PET-OMat-S (machine-learned potential) run on GaRu5Ti4 in P4/mmm finished: volume = 14 Å³/atom
HISS run on K2PtSb2(100) surface in Cmcm, d_slab = 13.8 Å (remark: doubtful: it includes the strain energy of another functional's geometry) finished: surface energy = 0.2 J/m2
r2SCAN+rVV10 run on orthorhombic perovskite AlO3Sc, Pb on the Sc site (Pb_Sc), 1 out of 8 finished: net spin moment of the cell = 1 μB, largest spin moment on one atom = 0.205 μB
r²SCAN run on Au2In in Cmc21, (100) surface, 8.8 Å film (remark: doubtful: it includes the strain energy of another functional's geometry) finished: surface energy = 0.6 J/m2
r²SCAN run on Al2In4NP5 in Pm, Si on the Al site (Si_Al) (site 2 of 2), 1 out of 4 finished: lattice constant a = 6.862 Å, lattice constant b = 3.970 Å, lattice constant c = 9.695 Å, mean distance from the doped site to its 4 nearest neighbours = 2.322 Å, change in volume per atom = -0.177 %
LDA run on C2CdNiO6 in R-3, neutral Cd vacancy (V_Cd), supercell of 40 atoms finished: net spin moment of the cell = 6.009 μB, largest spin moment on one atom = 1.502 μB
HSE run on FeGaMnNi(110) surface in F-43m, d_slab = 6.0 Å finished: density of states within about 0.2 eV of the Fermi level = 0.293 states/eV per atom, spin polarisation near the Fermi level = -11.22 %, largest spin moment on one atom = 4.074 μB
TM run on LaMgPd in P-62m finished: density of states within about 0.4 eV of the Fermi level = 0.761 states/eV per atom
GGA-PBEsol run on Hf4O, (010)-oriented film, thickness: approx. 14 Å finished: density of states within about 0.2 eV of the Fermi level = 0.834 states/eV per atom
LDA run on Sn3Sr5 in Fmmm, neutral Sr vacancy (V_Sr) (5-fold site), supercell of 32 atoms (remark: doubtful: the moment doesn't fit the electron count, so bands are partly filled on this k-mesh) finished: net spin moment of the cell = 0.665 μB, largest spin moment on one atom = 0.125 μB
r²SCAN run on B6Y(110) surface in Pm-3m, d_slab = 11.5 Å finished: density of states within about 0.2 eV of the Fermi level = 0.157 states/eV per atom
GGA-PBEsol run on Li2HgHF6 in C2/m finished: bulk modulus = 49 GPa